We ran DFT-HSE06 on a lead dopant on a magnesium site (PbMg) in MgO (Fm$\bar{3}$m) (q = +2) and found that its shortest Pb–O distance around Pb (×6) is 2.12 Å and its Pb–O bond-stretching force constant (6 nearest O neighbours) is 9.1 eV/Å².